First-principles data

Task: estimate the PBE+D4 result for a sheet of InGaTe2 (two layers, turned 180°, Te over Te) (remark: doubtful).
Answer: ionisation energy 5.06 eV

Task: estimate the r2SCAN result for a 2D form of cadmium chloride (2L, parallel orientation, Cl eclipsing Cl).
Answer: ionisation energy 8.34 eV

Q: What does LDA give for a 2D form of BiSbTe3 (bilayer, 180° twist, Te on top of Te)?
A: The ionisation energy is 5.15 eV.

Q: What does r²SCAN+D3(BJ) give for a 2D form of gallium(II) sulfide (bilayer, one layer rotated by 180°, S directly above Ga)?
A: The ionisation energy is 6.26 eV.

Task: estimate the PBE+D3(BJ) result for a 2D form of tin disulfide (bilayer, 180° twist, S on top of S).
Answer: ionisation energy 6.73 eV

Q: What does LDA give for a 2D form of ScBiSe2Te (untwisted bilayer, Te over deeper-lying Se) (remark: doubtful)?
A: The ionisation energy is 6.39 eV.

Task: estimate the PBE+D3(BJ) result for a 2D form of tin dioxide (2L, parallel orientation, O eclipsing O).
Answer: ionisation energy 8.25 eV

Q: What does LDA give for a sheet of BiSbS3 (two layers, parallel, S over S)?
A: The ionisation energy is 6.03 eV.

Task: estimate the LDA result for a 2D form of bismuth telluride (2L, parallel orientation, Te eclipsing Te).
Answer: ionisation energy 5.29 eV

Task: estimate the HSEsol result for a 2D form of cadmium fluoride (bilayer, 180° twist, F on top of F).
Answer: ionisation energy 10.41 eV

Task: estimate the MS2 result for a 2D form of molybdenum disulphide (2L, parallel orientation, S eclipsing S).
Answer: ionisation energy 5.88 eV

Task: estimate the r²SCAN+rVV10 result for a 2D form of BiSbSeTe2 (bilayer, 0° twist, Te atop Se) (remark: doubtful).
Answer: ionisation energy 5.08 eV

Q: What does LDA give for a sheet of BiSbSTe2 (two layers, turned 180°, Te over Te) (remark: doubtful)?
A: The ionisation energy is 6.24 eV.

Q: What does LDA give for a 2D form of molybdenum diselenide (bilayer, one layer rotated by 180°, Se at the hollow site)?
A: The ionisation energy is 5.20 eV.

Q: What does HSEsol give for a 2D form of zirconium disulfide (bilayer, 180° twist, S on top of S)?
A: The ionisation energy is 6.96 eV.

Q: What does HSE06@PBE give for a 2D form of InGaS2 (bilayer, one layer rotated by 180°, S directly above Ga) (remark: doubtful)?
A: The ionisation energy is 6.19 eV.